[DFT (PBEsol)] (110) InSn surface (space group P4/mmm), 4.7 Å thin film: work function φ = 4.34 eV
[RPBE] SnGeO4 (space group P21/c), (001) surface, 9.8 Å film: ionisation energy = 7.21 eV